Computed values

otherwise H-covered Si(001)-(2×1) with SB steps (rebonded), reaction SiH2I2(g) → SiH2I* + I* (dissociative adsorption) at two neighbouring rebonded atoms at a step's foot (bare Si and bare Si), lateral cell area of 4.73 nm² by HSE06-D3(BJ)//r2SCAN+rVV10 (remark: not checked against measurements) -> adsorption energy before reaction (negative if bound) -0.91 eV, energy of reaction, from isolated reactants to product -3.21 eV